Calculated properties

* K3Ta8Te4Se6S6 [P-6m2]: r2SCAN (remark: the magnetic order is undecided) max. atomic moment 0.18 Bohr magnetons, magnetization 0.00 T, Fermi-level spin polarization magnitude 0.00 %, energy change from FM to the most stable non-FM ordering -3 meV per magnetic atom